Compound; Symmetry; System; Theory; Remark; Result; experimental value
MnO6RaTe; P312; -; PBEsol; -; "hole mass (harmonic mean over directions) 3.029 m_e; shear modulus (Hill average) 42.87 GPa; Young's modulus (Hill average) 112.5 GPa; elastic constant C11 199.7 GPa; elastic constant C12 93.04 GPa; elastic constant C13 56.27 GPa"; -
α-C3Mg2; -; 12 GPa; r2SCAN+rVV10; -; "hole mass (harmonic mean over directions) 1.144 m_e; median energy of the optical transitions 5.236 eV"; -
F2HK; P6_3/mmc; -; HSE06; doubtful; hole mass (harmonic mean over directions) 4.892 m_e; -
C5H4N2O3S2; P-1; -1.2% equibiaxial strain in (001); HSE06+D3(BJ); doubtful; hole mass (harmonic mean over directions) 1.750 m_e; -
C3H5N3O8; Cmc2_1; 4 GPa; HISS; doubtful; hole mass (harmonic mean over directions) 3.979 m_e; -
Br4Te; I4_1/amd; -; rSCAN; doubtful; hole mass (harmonic mean over directions) 2.545 m_e; -
C10H6O6; C2/c; 1.5 GPa; SOGGA11; doubtful; hole mass (harmonic mean over directions) 3.320 m_e; -
Ag2Cl6Sn; R-3; -3% equibiaxial strain in (0001); r2SCAN+D3(BJ); doubtful; hole mass (harmonic mean over directions) 1.871 m_e; -
C10H8N2; P2_1/c; 3 GPa; rVV10; -; hole mass (harmonic mean over directions) 2.453 m_e; -
HgMgTe2; Pmn2_1; -1.5% [010] uniaxial strain; PBEsol+D3; -; hole mass (harmonic mean over directions) 0.436 m_e; -
C9H11ClN2O; P-1; 0.5 GPa; HSE06+D3; doubtful; hole mass (harmonic mean over directions) 1.756 m_e; -
orthorhombic CrO3Y; -; +0.8% [100] uniaxial strain; vdW-DF; not the ground state; "hole mass (harmonic mean over directions) 2.495 m_e; largest spin moment on one atom 2.741 μB"; unstrained CrO3Y (Pnma): ordered moment 2.96 μB (for Cr, 4.2 K)
C4H8N10O8; P-1; 1 GPa; rVV10; doubtful; hole mass (harmonic mean over directions) 4.053 m_e; -
PbZn5Te6; P3m1; -; r2SCAN; -; hole mass (harmonic mean over directions) 0.352 m_e; -
S2Sn; R-3m; 2 GPa; r2SCAN; -; hole mass (harmonic mean over directions) 0.670 m_e; -
CaCdO6SZn; R3; -; PBEsol; doubtful; hole mass (harmonic mean over directions) 6.111 m_e; -
C2H2N2S; Pnma; -; r2SCAN+rVV10; -; hole mass (harmonic mean over directions) 3.934 m_e; -
C27H22N2O; P-1; at 3 GPa; LDA; -; hole mass (harmonic mean over directions) 1.984 m_e; -
C7H8P4Te; P2_1; -; r2SCAN+D4; -; hole mass (harmonic mean over directions) 0.705 m_e; -
GaO8Pb4Ta; Cmmm; -; LDA; -; hole mass (harmonic mean over directions) 0.441 m_e; -
orthorhombic N5Ta3; -; -; PBEsol; -; hole mass (harmonic mean over directions) 0.532 m_e; -
C5H9NO6S; P-1; -1.5% [001] uniaxial strain; HSE06+D3; doubtful; hole mass (harmonic mean over directions) 8.321 m_e; -
GeHfO3; Pm-3m; -; TASK; doubtful; hole mass (harmonic mean over directions) 1.585 m_e; -
beta′-MoO3; P2_1/c; 3 GPa; PBEsol; doubtful; hole mass (harmonic mean over directions) 2.283 m_e; -